Simulation summary

Crystal	Symmetry	Functional	Result
tetragonal Cs3Ca2At2Br5	No. 139	r²SCAN+rVV10 shifted to the HSE06 gap	RI at 589 nm (polarization ⊥ c) 1.84; index of refraction along c at a wavelength of 589 nm 1.86
monoclinic Sr2GeTe4	No. 11	r²SCAN+rVV10	electron mass parallel to the c-axis 0.23 m_0; conduction-band effective mass along b 0.55 m_0; electron effective mass m* parallel to the reciprocal axis a* 1.7 m_0
Y2ScRu	Imm2	r2SCAN	real permittivity ε′ at 633 nm 1.2; imaginary part of the dielectric function at 633 nm 16
orthorhombic NiPt6Al	No. 69	r2SCAN	Ni spin moment magnitude (with SOC) 0.88 Bohr magnetons; Pt spin moment magnitude (with SOC) 0.16 Bohr magnetons; net spin moment μS from a spin-orbit calculation 1.74 μB per formula unit